Calculations on a defect pair of the Li interstitial and Hf-site La (Li_i–La_Hf) in m-hafnium(IV) oxide (charge +2, spin 1, about C1 symmetry, nucleus: La with 7 O at 2.29 to 2.44 Å, part of the defect, 2.38 Å from the atom with the most spin) with DD-PBE0 on HSE06 geometries yield an atomic spin population (Voronoi partitioning) of 0.038 electrons.